Calculated properties

ordered Mg0.5Zn0.5BeTe2 in I-4
functional: r²SCAN+rVV10
calculated density: 4.87 g/cc
energy relative to competing phases: 30 meV per atom
cohesive energy of the solid: 3.24 eV per atom

ScCoO3 perovskite
functional: r2SCAN meta-GGA
calculated density: 5.47 g/cc
energy relative to competing phases: 31 meV per atom
cohesive energy of the solid: 6.02 eV per atom

Rh3In5SiTe in Fmm2
functional: GGA-PBEsol
calculated density: 8.84 g/cc
energy relative to competing phases: 70 meV per atom
D(EF): 0.24 per eV per atom

Ca14KB5N15 in P4/m
functional: r2SCAN meta-GGA
calculated density: 2.76 g/cc
energy relative to competing phases: 59 meV per atom
cohesive energy of the solid: 4.96 eV per atom
D(EF): 0.12 per eV per atom

Mn7CuSi16O40 in P1
functional: r²SCAN+U
calculated density: 4.10 g/cc
energy relative to competing phases: 87 meV per atom

ScLuC in R-3m
functional: r2SCAN meta-GGA
calculated density: 6.72 g/cc
energy relative to competing phases: 11 meV per atom
cohesive energy of the solid: 5.84 eV per atom
D(EF): 0.54 per eV per atom

Sn3InCsSe2S6 in P-3m1
functional: r²SCAN+rVV10
calculated density: 3.90 g/cc
energy relative to competing phases: 14 meV per atom
cohesive energy of the solid: 3.59 eV per atom

LaBa24O25 in I4/m
functional: r2SCAN meta-GGA
calculated density: 6.04 g/cc
energy relative to competing phases: -1 meV per atom
cohesive energy of the solid: 5.26 eV per atom
D(EF): 0.11 per eV per atom